Compound  Space group  System  Theory  Remark  Work function Φ [eV]
TiIrCoSi  F-43m  (110) surface, 10.4 Å film  HSE  not the ground state; doubtful: this k-mesh is coarse for a metal  4.6
Ni$_{2}$PtCo$_{3}$Fe$_{4}$  P4mm  (110) facet, 8.0 Å thick layer  WC  -  4.8
Nb$_{2}$MgS$_{4}$  Pnnm  (001) facet, 6.7 Å thick layer  LDA  -  4.5
Ni$_{2}$Ir$_{5}$Fe$_{2}$  -  (001) film, thickness t ≈ 11 Å (ordered-cell indices)  vdW-DF-C09  not the ground state  4.9
Pt$_{3}$HfSe$_{8}$  -  Fe replacing Pt (site 2 of 2) in a sheet, substituted fraction x = 1/9  HISS  doubtful: this k-mesh is coarse for a metal  6.1
Cu$_{8}$Co  I4/mmm  (001) facet, 7.1 Å thick layer  GGA-PBEsol  doubtful  4.8
Zr$_{2}$YN$_{3}$  P$\bar{3}$m1  (11$\bar{2}$0) facet, 9.8 Å thick layer  GGA-PBEsol  -  2.6
AgLaO  P4/nmm  (100) facet, 10.0 Å thick layer  MS0  -  2.3